Calculated properties

DFT-HSE06 predicts that Be6MgC2N2 (P-4m2) has a calculated band gap of 2.90 eV.
DFT-r2SCAN predicts that VMnZn3N4 (Pmn21) has a net magnetic moment μ of 0.07 μB/atom.
DFT-r2SCAN gives Ru3V (Pm-3m) a net magnetic moment μ of 0.00 μB/atom.
DFT-r2SCAN gives RbCd2MnO8H4 (P-1) a V/N of 13.0 A^3/atom.
r2SCAN+U+rVV10 predicts that TiSbCO5 (C2/m) has a ρ_calc of 4.05 g/cm^3 and a ΔE vs. competing phases of 74 meV per atom.
DFT-r2SCAN predicts that Ba2HfReN5 (Pnma) has a V/N of 16.8 A^3/atom.
DFT-r2SCAN predicts that ThPtSn (F-43m) has a ΔEf of -1.18 eV atom⁻¹.
DFT-r2SCAN gives FeMnGe2 (P21) a ΔEf of 0.02 eV atom⁻¹.
DFT-r2SCAN predicts that Ru5Co2 (P-6) has a ΔEf of 0.14 eV atom⁻¹.
DFT-r2SCAN gives TlPd2TiO5 (P4mm) a V/N of 13.9 A^3/atom.
DFT-r2SCAN gives AgMoSi2 (P4/nmm) a ρ_calc of 7.47 g/cm^3, a ΔE vs. competing phases of 50 meV per atom, an E_coh of 4.76 eV atom⁻¹ and an electronic density of states at the Fermi level N(EF) of 0.17 per eV per atom.
r2SCAN+U predicts that Ni3O4 (Cmmm) has a ΔEf of -1.06 eV atom⁻¹.